Calculated properties

- alpha-quartz silicon dioxide, F_{O}-V_{O} pair, charge 0, spin 1/2, about C1 symmetry, nucleus: Si with 3 O at 1.62 to 1.63 Å and 1 Si at 2.40 Å, 2.4 Å from the atom with the most spin: DD-PBE0 on HSE06 geometries net spin within the atom's Voronoi cell 0.107 electrons
- bare Mo(110), bis(ethylcyclopentadienyl)ruthenium adsorbed on a full inhibitor layer of aniline (bound by aniline → C6H6N* + ½ H2; 2.6 per nm²), less one molecule per cell,, 1.54 nm² cell: r2SCAN+rVV10 (remark: not checked against measurements) adsorption energy for molecular (undissociated) adsorption, negative if favourable -1.02 eV
- freestanding (001)-oriented Hf0.5Zr0.5O2 thin film 6 cation layers thick, cut from the ferroelectric orthorhombic Pca2_1 phase, polarization along the c axis, alternating Hf/Zr layers, per 26 Å² surface cell: 2 adsorbed H2O per side, 1 H⁺ moved from the positive to the negative side: r2SCAN on r2SCAN+rVV10 geometries (remark: not checked against measurements) γ_surf (mean of both faces, relative to the crystal and free H2O at 0 K) -0.2 J m-2, total energy referenced to the bulk monoclinic (P21/c) crystal and isolated H2O molecules at T = 0 K -8.3 meV per cation, parent-crystal ΔE vs. bulk monoclinic (P21/c) 55.3 meV per cation
- bimolecular oxidative-addition reaction between Ir(CH2CHCH2)(CO)3(g) and NH3(g) producing IrH(CH2CHCH2)(NH2)(CO)3(g): ωB97X-D3(BJ) Hirshfeld partial charge on the Ir atom of the first reactant 0.07 e, reacting N-H bond distance in reactant 2 1.01 angstrom, MBO(N–H) for the reacting bond in the second reactant 1.00, Hirshfeld charge of the nitrogen atom in the second reactant -0.33 e
- N on O's site in amorphous In-Zn oxide (In:Zn = 1:3), at an O site originally bonded to Zn at 1.93 Å, Zn at 1.96 Å, In at 2.17 Å, Zn at 2.19 Å, Fermi level at the conduction band minimum, against ½N2 and ½O2: DD-PBE0 (remark: a learned potential made the glass; not checked against measurements, and a related check on crystals missed; one site in one model) energy of formation for charge state +1 5.12 eV, energy of formation for charge state -1 3.63 eV
- gas-phase negative ion formation via e⁻ + NbCl3 → NbCl2 + Cl⁻: B2GP-PLYP-D3(BJ)//ωB97X-D3(BJ) (remark: not checked against measurements) thermochemical threshold Eth(0 K) 0.80 eV
- gaseous ZnEtF, name: ethylfluorozinc: PBE0-D3(BJ)//ωB97X-D3(BJ) (remark: not checked against measurements) adiabatic ionization potential 9.69 eV
- Si3N4 with an amorphous structure, reaction Si-N + H2S → Si-SH + H-N of one molecule with one Si-N bond, lowest of all such bonds tested: rev-vdW-DF2 on r2SCAN+rVV10 geometries (remark: the same calculation in r2SCAN+rVV10 missed its lab check on reaction energies; a learned potential made the glass; the attacked bond doesn't fully break) ΔEr with respect to the isolated gas molecule and the empty glass host (exothermic if < 0) 0.38 eV
- α-PbO2 phase of TiO2 with 2 neodymium in place of titanium and 1 oxygen vacancy per 12 formula units, relaxed to zero stress, lowest-energy configuration sampled, SG P1: r2SCAN+rVV10 (remark: not checked against measurements; the α-PbO2-type cell is partly reconstructed; the α-PbO2-type cell's phonons weren't tested) mean titanium–ligand distance 1.913 angstrom, effective CN of Ti atoms 5.1, mean neodymium–ligand distance 2.469 angstrom, effective CN of Nd atoms 7.9
- freestanding (010)-oriented antipolar Pbca HfO2 thin film with a thickness of 6 cation layers, +3% biaxially strained bare slab, indexed to a 10.0 × 5.2 × 5.0 Å cell: r2SCAN+rVV10 (remark: not checked against measurements) ⟨q_Bader⟩ of cations in cation layer 1 (surface layer = 1, average of both faces) 2.58 e, ⟨q_Bader⟩ of cations in cation layer 2 (surface layer = 1, average of both faces) 2.64 e, ⟨q_Bader⟩ of cations in cation layer 3 (surface layer = 1, average of both faces) 2.67 e
- amorphous InGaZnO4 of low density (4.75 g/cm³), O atom (neighbours Ga at 1.82 Å (which has 4 O), In at 2.10 Å (4 O), In at 2.23 Å (5 O); 3.16 Å from the defect) at an O vacancy (charge +2; the missing O was bonded to 1 In and 2 Zn; nearest metals In at 2.3 Å, Zn at 2.5 Å, Zn at 2.8 Å, Ga at 3.2 Å and Ga at 3.4 Å): r²SCAN (remark: such values missed their lab check; a learned potential made the glass) NQCC C_Q for ¹⁷O 4.41 MHz, EFG asymmetry parameter η 0.29
- stepped Si(001)-(2×1) with rebonded SB steps, H-terminated except at the reaction site, reaction B(CH3)3(g) → B(CH3)2* + CH3* (dissociative adsorption) at two neighbouring rebonded atoms at a step's foot (bare Si and bare Si), 4.73 nm² supercell: r2SCAN+rVV10 zero-point vibrational contribution to the activation energy out of the adsorbed precursor state 0.02 eV, ZPE correction to the transition state energy, referenced to the separated reactants 0.03 eV, change in zero-point energy on adsorption, before reaction 0.01 eV, zero-point correction to ΔE_rxn, from the separated reactants to the product 0.04 eV